amorphous oxide of In and Zn in the atomic ratio 1:2, Zn atom (bonded to 4 O; to 5 O without the defect; 2.81 Å from the defect) at interstitial H (charge -1; as H on metal; nearest metals Zn at 1.8 Å, In at 1.9 Å, In at 2.3 Å, Zn at 2.8 Å and Zn at 3.2 Å) | r2SCAN meta-GGA (remark: not checked against measurements; a learned potential made the glass; usually not the lowest form at this charge; includes a lasting rearrangement of the glass; without the cell's charged background, about 0.2 eV higher per unit of positive charge; with the core hole its sign may differ) | Zn 1s XPS binding energy shift (initial-state approximation) referenced to the mean of all Zn sites in the defect-free film: 0.15 eV | defect-induced initial-state shift in the Zn 1s binding energy of the same atom: 0.17 eV
C-substituted perovskite BaTiO$_3$ (1 C on Ti sites per 8 formula units), sp. gr. R3m, zero applied stress, pseudo-cubic basis with c ≥ b ≥ a | DFT (PBEsol) (remark: not checked against measurements; functionals give different forms of the perovskite cell; the cell is polar, so this may be a frozen ferroelectric's response; includes local shifts around the defects) | ionic polarization P$_{ion}$ (nominal charges): 39.4 μC cm⁻²
α-Al2O3 (R-3c), Zr on Al's site, net spin 0 μB at charge +1 and 1 μB at charge 0 | DD-r2SCAN (remark: such values missed their lab check) | full width at half maximum of the emission band at 0 K for hole capture at charge 0: 0.75 eV
rutile GeO$_2$ (P42/mnm) with Mo/(Mo+Ge) = 6.25% (2.2×10²¹ cm⁻³), without spin-orbit coupling, periodic arrangement of neutral dopant atoms, undoped bulk r2SCAN cell dimensions | HSE06 on r2SCAN geometries (remark: not checked against measurements) | Ω$_{cell}$ × rms electron–dopant matrix element M$_{kk}$′ for k and k′ 0.90 Å⁻¹ apart at 1.89 eV from the band edge: 45 eV Å³
diffusion of the pair of substitutional Cu and a vacancy on Si sites along the (211) twin boundary in C11b MoSi2 | DFT (PBEsol) (remark: not checked against measurements) | E$_m$ along [1$\bar{2}$0]: 1.37 eV | E$_m$ along [21$\bar{5}$]: 1.71 eV | lowest-direction migration energy relative to bulk: 0.85 eV
MoP (P$\bar{6}$m2), Cd diffusion by exchange with a vacancy, substitutional on the Mo site, paired with a Mo vacancy, chemical potentials limited by the elemental phases or spontaneous vacancy formation, competing compounds neglected | RPBE on r2SCAN geometries (remark: the same calculation in r2SCAN missed its lab check; a structure wasn't relaxed in its final electronic state; a saddle isn't fully relaxed; diffusion in real samples may be far faster) | activation energy for diffusion including vacancy formation in the molybdenum-rich limit: 5.51 eV | activation energy for diffusion including vacancy formation in the phosphorus-rich limit: 4.26 eV
bare monoclinic HfO2(-111), reaction Hf(Me2amd)2* + H(Me2amd)(g) → Hf(Me2amd)3* + H* (on O) (Me2amd = N,N'-dimethylacetamidinate) at a top Hf atom (originally bonded to 6 O), 1.31 nm² cell | rev-vdW-DF2//r2SCAN+rVV10 (remark: not checked against measurements; a state may be metastable; crowded by its periodic images; the last uptake includes an O atom's return to its site) | reaction energy ΔE for taking up the ligand: -0.07 eV
Ge(100)-p(2×2) (clean, buckled dimers), surface Ge atom (bonded to 3 Ge, and to N of the adsorbate; 0.5 Å below the adsorbate-free surface's top heavy atom; one of 3 alike) beside the adsorbed product of the step Sn(NMe2)4 → Sn(NMe2)3* + NMe2*, areal coverage of 0.78 per square nanometer | PBEsol ΔSCF on r2SCAN+rVV10 geometries (remark: its lab check passed, but had no case like this; a 3p hole stands in for the 3d one; the product may have lower forms) | Ge 3d5/2 binding energy (referenced to the vacuum level of the adsorbate-free surface, calibrated to one measured line): 34.13 eV | Ge 3d5/2 binding energy shift relative to the substrate peak: 0.30 eV